Within RPBE//rev-vdW-DF2, breakdown of CH₂C already adsorbed on ruthenium (101̄1) into CH₂* and adsorbed C is found to have an activation barrier from the adsorbed reactant of 1.18 eV.
the reaction N2H4* → 2 NH2* on Mo(110) precovered with 7.1 NH per nm² (1.12 nm² cell) was studied in RPBE//rev-vdW-DF2 (remark: the layer has a lower arrangement that the search missed; the search may have missed a lower arrangement of the layer), where its activation barrier from the adsorbed reactant equals 0.28 eV, its reverse activation barrier from the separately adsorbed products equals 3.02 eV and its energy of the transition state less that on the clean surface, both relative to the gas equals 0.77 eV.